DFT results

CdZn3S3Te (P3m1) by r2SCAN (remark: without LO-TO splitting) -> ω_max(Γ) 333 cm-1
ZrS (P4/nmm) by GFN1-xTB (tight binding) (remark: without LO-TO splitting) -> ω_max(Γ) 200 cm-1